* amorphous Al2O3 with 7.2 OH per nm², etch step *Al + *OH + HF(g) → *Al-F + H2O(g) (HF turning OH into H2O), 1.11 nm² cell: r2SCAN+rVV10 (remark: not checked against measurements; a barrierless path may exist; one patch of a glass that a learned potential made; other bonds change too; the surface is metastable, as it has a lower form) activation barrier (from the adsorbed state) 0.24 eV, transition-state energy (relative to the separated reactants) -0.75 eV, reverse barrier (from the adsorbed products) 0.11 eV
* N on O's site near the interface of amorphous Al2O3 on amorphous InGaZn4O7, 2.3 Å into the amorphous Al2O3 from interface 1, at a site bonded to 4 Al: hybrid DFT (HSE06) (remark: one site in one model) net spin moment (charge state -1) 0.00 μB, length of the N atom's shortest bond, to Al (charge state -1) 1.807 Å, intrinsic atomic orbital (IAO) charge of the N atom (charge state -1) -1.16 e
* clean Ge(100)-p(2×2) with buckled dimers, band of the antisymmetric N-C stretch of CH3 bonded to N (mixed with the rock of CH3 bonded to N; the lower in wavenumber of 2 such; one mode per cell) at the reacting site after the step Hf(NMe2)4 → Hf(NMe2)3* + NMe2*, cell covering 1.3 square nanometres: rev-vdW-DF2 (remark: the product may have lower forms) harmonic wavenumber 1016 cm-1
* wurtzite AlN in P63mc, Ge on Al's site next to Hf on Al's site, charge +1, spin 1/2, about C1 symmetry: r2SCAN on HSE06 geometries (remark: this charge is never the stable one) net spin on all the Al atoms 0.14 electrons, net spin on all the Ge atoms 0.23 electrons, net spin on all the Hf atoms 0.18 electrons, net spin on all the N atoms 0.45 electrons
* rutile SnO$_2$, sulfur–vacancy pair moving on the oxygen sublattice, path: the lowest for long-range travel along one line, charge +2: hybrid DFT (HSE06) (remark: a rival form or path lies close; not checked against measurements) migration volume (positive if pressure raises the barrier) -0.4 Å³, slope of the migration barrier with tensile biaxial strain in the (001) plane 80 meV/%, slope of the migration barrier with tensile strain under uniaxial stress along [100] (minimum over orientations) -64 meV/%, slope of the migration barrier with tensile strain under uniaxial stress along [100] (maximum over orientations) 97 meV/%
* amorphous oxide of Ga and Zn in the atomic ratio 1:1, H atom (of a hydroxyl; nearest O at 0.984 and 1.69 Å; its O has Ga at 1.93 Å (which has 5 O), Zn at 2.04 Å (5 O)) at interstitial H (charge -1; as a hydroxyl; nearest metals Zn at 2.6 Å, Ga at 2.6 Å, Zn at 2.7 Å, Zn at 2.8 Å and Ga at 2.9 Å): HSE06 on r2SCAN geometries (remark: such values missed their lab check, which had only other elements; a learned potential made the glass; metals trap two of the electrons) quadrupole coupling C_Q of ²H 0.230 MHz, field-gradient asymmetry η 0.05
* SiH$_3$N(CH$_3$)$_2$/CoSi$_2$(111) (Si termination, PF$_3$ precoverage 1.8 nm⁻²), 1.12 nm² of surface per periodic cell: r2SCAN+rVV10//rev-vdW-DF2 (remark: the same calculation in rev-vdW-DF2 missed its lab check on clean surfaces) adsorption energy (negative if bound) -0.92 eV, change in adsorption energy from the clean surface (positive if weaker) 0.22 eV
* amorphous oxide of Ga and Zn in the atomic ratio 1:2, Zn atom (neighbours O at 1.93, 2.18 and 2.36 Å; H at 1.53 Å; nearest metal Zn at 2.83 Å; 1.53 Å from the defect) at an O vacancy holding two H (charge 0; as two H on metals; the missing O was bonded to 1 Ga and 3 Zn; nearest metals Ga at 1.8 Å, Zn at 2.1 Å, Zn at 2.2 Å, Zn at 3.1 Å and Zn at 3.2 Å): r2SCAN ΔSCF (remark: not checked against measurements; a learned potential made the glass; includes a lasting rearrangement of the glass) core-level Zn 2p binding-energy shift (relative to its element's mean in the defect-free film) 0.65 eV
* bare AlAs(110), band of the antisymmetric C-H stretch of CH3 bonded to C (6 modes per cell) at the reacting site after the step AsH2C(CH3)3(g) → AsHC(CH3)3* + H* (at two bonded surface atoms (bare Al and bare As)), cell covering 1.4 square nanometres: r2SCAN+rVV10 (remark: not checked against measurements; the product may have lower forms) infrared intensity (per cell, field normal to the surface) 47 km/mol
* interstitial O near the interface of SiO2 on Si3N4, 3.0 Å into the amorphous SiO2 from interface 1, bonded to 2 Si at charge 0, bonded to 2 Si at charge -2: TASK (remark: one site in one model; a metastable level in HSE06; not converged with the cell's size; its depth differs with its charge; the same calculation in HSE06 missed its lab check) transition level above valence band of amorphous Si3N4 (-1/-2) 1.04 eV
* amorphous In-Ga-Zn-O (In:Ga:Zn = 3:1:1), O atom (neighbours In at 2.09 Å (which has 5 O), In at 2.14 Å (5 O), Zn at 2.21 Å (4 O), In at 2.21 Å (5 O); 2.48 Å from the defect) at an O vacancy with one H 2.9 Å away (charge -1; as H on metal; the missing O was bonded to 2 In, 1 Ga and 1 Zn; the metals nearest to the vacant site are Ga at 1.4 Å, In at 2.0 Å, In at 2.2 Å, Zn at 2.4 Å and Ga at 3.2 Å): HSE06 ΔSCF on r2SCAN geometries (remark: not checked against measurements; a learned potential made the glass; the structure isn't a minimum in HSE06; it may ionize in a larger cell; metals trap two of the electrons, and in HSE06 such forms are almost never as stable as charge +1; without the cell's charged background, about 0.2 eV higher per unit of positive charge) core-level O 1s binding-energy shift (relative to its element's mean in the defect-free film) -0.30 eV
* Mo in Im$\bar{3}$m, cleavage fracture on a (100) plane decorated with Ga_Mo substitutional defects, gallium sheet concentration 2.52/nm², equivalent to 1 in every 4 primitive planar cells, neutral supercell, split at an interlayer distance of 1.58 Å: RPBE on rescaled r2SCAN geometries (remark: the same calculation in r2SCAN missed its lab check; may be of another magnetic state) change in the relaxed work of separation per Ga atom (its segregation energy from the crystal to the new surface, negative if it embrittles) -1.77 eV, relative change in the relaxed work of separation (from the pure crystal's) -11.8 %
* ordered Hf$_{0.5}$Zr$_{0.5}$O$_2$ in Pc, lanthanum at the hafnium position, total magnetization (μB): 2 for q = +1, 1 for q = 0: HSE06 + one-dimensional multiphonon theory (remark: the same atoms are lower as another defect; the host also self-traps holes; from an extrapolated curve; such values missed their lab check badly, and real capture can be far faster) direct multiphonon capture cross-section at 150 K (hole capture at charge 0) 5.4e-15 cm²
* Mo$_2$C (molybdenum carbide) in Pbcn, Bi impurity, Δμ$_i$ ≤ 0 and vacancy E$_f$ ≥ 0 as the only bounds on the rich limits, no limits from other compounds: optB86b-vdW on r2SCAN geometries (remark: the same calculation in r2SCAN missed its lab check; this route is in doubt) equilibrium activation energy of diffusion by Mo vacancies, from its most stable site (Mo-rich) 4.76 eV, equilibrium activation energy of diffusion by Mo vacancies, from its most stable site (C-rich) 4.48 eV
* Mg hopping along the Cu/TiN coincidence interface (Cu(111) ∥ TiN(111), N-terminated), 4:3 heterointerface supercell, azimuthal angle 30°, misfit strain of -2.4% and -2.4% accommodated in TiN: DFT (r2SCAN) (remark: this method missed its lab check; an idealized interface) activation energy including any defect formation (along [-101]) 0.82 eV, activation energy including any defect formation (along [1-21]) 0.82 eV, activation energy in the easiest direction minus the bulk's -0.97 eV, activation energy in the easiest direction minus the bulk's, plus the segregation energy -2.07 eV
* A-type La$_2$O$_3$, cobalt at the lanthanum position, total magnetization (μB): 5 for q = +3, 6 for q = +2: hybrid DFT (HSE06) (remark: the same atoms are lower as another defect; may be a broken-symmetry spin state; the spin is unsure; from an extrapolated curve; such values missed their lab check) relaxation energy (charge +3, from the geometry of charge +2) 1.00 eV, Huang Rhys factor (charge +3, from the geometry of charge +2) 44
* bare TiN (100) substrate, surface N atom (bonded to 5 Ti, and to Al of the adsorbate; level with the adsorbate-free surface's top heavy atom) beside the adsorbed product of the step AlCl3 → AlCl2* + Cl*, surface coverage 0.86 nm⁻²: r2SCAN+rVV10 (remark: the product may have lower forms) shortest bond length N-Ti 2.13 Å, longest bond length N-Ti 2.26 Å, bond length N-Al (to the adsorbate) 2.00 Å
* MFM capacitor at 0 V (ferroelectric: Pca21 Hf$_{0.5}$Zr$_{0.5}$O$_2$ (111), both electrodes: Rh (111)), 6 cation planes thick, ordered alloy, fcc Rh strained to fit the film, abrupt single-domain model, polarization counted from cubic fluorite, with 1/2 H added for each outermost cation at its top interface, polarized away from the top interface: r2SCAN+rVV10 (remark: not checked against measurements) out-of-plane electric field in the film (negative if it opposes the polarization) 0.2 MV/cm
* 4H-SiC in P63mc, Si on C's site next to vanadium (V, which isn't a vacancy) on Si's site, 4H polytype, charge 0, spin 1/2, on the quasi-cubic site of C and the quasi-cubic site of Si, about C1 symmetry, nucleus: Si with 4 C at 1.86 to 1.94 Å, 2.67 Å from the atom with the most spin: PBEsol on HSE06 geometries net spin on the atom (in its Voronoi cell) 0.019 electrons
* Nb(CH$_3$)F$_4$···Ga(CH$_3$)$_2$F product complex formed by gas-phase ligand exchange between NbF$_5$ and Ga(CH$_3$)$_3$, multiplicity = 1: r2SCAN-D4//ωB97X-D3(BJ) (remark: not checked against measurements) enthalpy at 298 K relative to the separated reactants -88.0 kJ/mol
* cubic diamond (C), boron–tin defect pair ($\mathrm{B_{C}}$–$\mathrm{Sn_{C}}$), ground-state configuration in each charge state: hybrid DFT (HSE06) transition level above the valence band top at a hydrostatic volume change of -1.5% (+1/0) 1.321 eV, transition level above the valence band top at a hydrostatic volume change of +1.5% (+1/0) 1.247 eV, transition level above the valence band top at -2% biaxial strain in the (001) plane in the most favourable orientation (+1/0) 1.265 eV, transition level above the valence band top at +2% biaxial strain in the (001) plane in the most favourable orientation (+1/0) 0.976 eV, transition level above the valence band top at -1% strain under uniaxial stress along [110] in the most favourable orientation (+1/0) 1.289 eV, transition level above the valence band top at +1% strain under uniaxial stress along [110] in the most favourable orientation (+1/0) 1.225 eV
* Nb_Mg-doped MgZnO$_2$ (Pmc21) at 6.25% site fraction, 1.3×10²¹ Nb/cm³, ordered-alloy model without spin-orbit coupling, periodic arrangement of neutral dopant atoms, undoped bulk r2SCAN cell dimensions: TASK on r2SCAN geometries (remark: not checked against measurements) mean energy of the second-lowest majority-spin Nb d level in the conduction band (above the valence band edge) 6.06 eV, bottom of the second-lowest majority-spin Nb d level in the conduction band (above the valence band edge) 5.94 eV, top of the second-lowest majority-spin Nb d level in the conduction band (above the valence band edge) 6.16 eV, filling of the second-lowest majority-spin Nb d level in the conduction band 0.0 %, share on Nb of the second-lowest majority-spin Nb d level in the conduction band 51 %
* amorphous In-Ga-Zn-O (In:Ga:Zn = 1:2:1), O atom (bonded to 1 In and 2 Ga; 3.23 Å from the defect) at an O vacancy (charge 0; the missing O was bonded to 1 In, 1 Ga and 1 Zn; nearest metals Ga at 1.7 Å, Zn at 1.7 Å, In at 2.9 Å, Ga at 3.1 Å and Ga at 3.2 Å): LAK on r2SCAN geometries (remark: such values missed their lab check; a learned potential made the glass; includes a lasting rearrangement of the glass) quadrupole coupling C_Q of ¹⁷O 6.30 MHz
* substitutional N on an O site near the amorphous Al$_2$O$_3$/amorphous InGa$_3$Zn$_2$O$_8$ interface, at a depth of 0.7 Å in amorphous Al$_2$O$_3$ from interface 1, 3-fold coordinated by Al: hybrid DFT (HSE06) (remark: one site in one model; a metastable level; a lower electronic state wasn't relaxed; includes a wider rearrangement of the stack; not converged with the cell's size; an unsure charge correction; its depth differs with its charge; this method missed its lab check; includes rebonding) mass-weighted displacement ΔQ between the charge states (+4/+3) 25.1 amu^½ Å
* CH$_4$* → CH$_3$* + H* on θ-CuAl$_2$(101) (Al/Cu-terminated): optB88-vdW//rev-vdW-DF2 (remark: not checked against measurements) reaction energy (each species adsorbed separately) 0.15 eV
* AlOF (amorphous), ligand transfer F* + Zn(C2H5)2 → C2H5* + ZnF(C2H5), which hands C2H5 to a top Al atom (originally bonded to 4 F and 2 O), simulation cell with a 1.39 nm² cross-section parallel to the surface: HSE06-D3(BJ)//r2SCAN+rVV10 (remark: not checked against measurements; one site of one small amorphous model; the starting site has a lower form) adsorption energy before reaction (negative if bound) -0.74 eV, reaction energy (from the separated reactants to the adsorbed products, before desorption) -0.13 eV, reaction energy (from the separated reactants to the separated products, in the surface's lowest form found) 0.96 eV
* amorphous oxide of Ga and Zn in the atomic ratio 5:1, O vacancy (charge +1): DFT (r2SCAN) (remark: not checked against measurements; a learned potential made the glass; such forms are almost never the stable ones; some sites may ionize in a larger cell; some sites aren't minima in HSE06) standard deviation of the whole ESR pattern from In, Ga and H hyperfine splittings (mean over 32 sites) 96.4 mT, standard deviation of the whole ESR pattern from In, Ga and H hyperfine splittings (lowest of 32 sites) 41.3 mT, standard deviation of the whole ESR pattern from In, Ga and H hyperfine splittings (highest of 32 sites) 170.4 mT, scatter (1σ) of the standard deviation of the whole ESR pattern from In, Ga and H hyperfine splittings (over 32 sites) 35.4 mT
* beta-Ga2O3 in C2/m, Cl on O's site next to Zn on Ga's site, charge +1, spin 1/2, on the Ga site with 4 O at a mean 1.84 Å and the O site with 3 Ga at a mean 1.91 Å, about C1 symmetry, nucleus: Zn with 3 O at 1.84 to 1.93 Å and 1 Cl at 2.31 Å, part of the defect, 1.93 Å from the atom with the most spin: hybrid DFT (HSE06) quadrupole coupling eQVzz/h of ⁶⁷Zn 40.2 MHz, field-gradient asymmetry η 0.78, net spin on the atom (in its Voronoi cell) -0.002 electrons, net s spin on the atom (in its PAW sphere) -0.003 electrons, net p spin on the atom (in its PAW sphere) -0.005 electrons, net d spin on the atom (in its PAW sphere) 0.007 electrons
* C dangling bond (backed by three C, a C on a Si site of the top layer) with added SH near the interface of SiO2 on the polar faces of 4H-SiC (model 4), distance from interface 1 1.1 Å, within 4H-SiC, (0001) Si-face in contact with SiO$_2$: HISS (remark: one site in one model; shallow levels aren't counted; a lower structure may be missing; the passivant also bonds to other atoms; its rebonding leaves an atom further out short of a bond; its depth differs with its charge) stable charge with the Fermi level at the VBM of 4H-SiC 2 e, stable charge with the Fermi level at the CBM of 4H-SiC 0.00 e
* Σ5 (210)[001] symmetric tilt GB in CsCl-type RuAl with Co on Ru sites, 0.84 solute atoms/nm²: LDA + Landauer transport (remark: the same calculation in r2SCAN missed its lab check on pure metals' clean boundaries; what a magnetic solute adds depends strongly on the functional; may not be converged) specific resistance of one spin channel alone (spin up) 3.61 fΩ m², specific resistance of one spin channel alone (spin down) 3.55 fΩ m²
* monoclinic HfO$_2$, magnesium at the hafnium position, defect charge +1, spin moment 1 μ$_B$, 1×10²⁰ defects per cm³, phonon-electron scattering not included: PBEsol (partly with r2SCAN force constants) + T-matrix and Boltzmann transport (remark: the same calculation in r2SCAN missed its lab check on dopants that give free carriers; the defect's scattering is probably a little low; leaves out scattering by the defect's spin or reorientation; the host's anharmonic force constants fit less well than usual; rough, as a distortion around the defect is nearly unstable) mean phonon-defect scattering rate from the force-constant change alone (1.5 THz) 170 ns⁻¹, mean phonon-defect scattering rate from the force-constant change alone (2 THz) 130 ns⁻¹, mean phonon-defect scattering rate from the force-constant change alone (3 THz) 100 ns⁻¹, mean phonon-defect scattering rate from the force-constant change alone (4 THz) 98 ns⁻¹, mean phonon-defect scattering rate from the force-constant change alone (6 THz) 130 ns⁻¹, mean phonon-defect scattering rate from the force-constant change alone (8 THz) 130 ns⁻¹
* monoclinic ZrO2 in P21/c, Ta on Zr's site next to a vacancy of O, charge 0, spin 1/2, on the O site with 4 Zr at a mean 2.21 Å, about C1 symmetry, nucleus: Ta with 6 O at 2.03 to 2.22 Å, part of the defect and with the most spin: hybrid DFT (HSE06) (remark: transition-metal guests' couplings missed their lab check; much of the isotropic part may be the PAW potential's error; the PAW potential made test molecules' isotropic parts too large; the orbital term is left out, and may be large; the isotropic part lacks core polarization; in a test radical the isotropic part was over 25% off the all-electron value) principal ¹⁸¹Ta hyperfine value (smallest in size) -163 MHz, principal ¹⁸¹Ta hyperfine value (middle in size) -217 MHz, principal ¹⁸¹Ta hyperfine value (largest in size) -356 MHz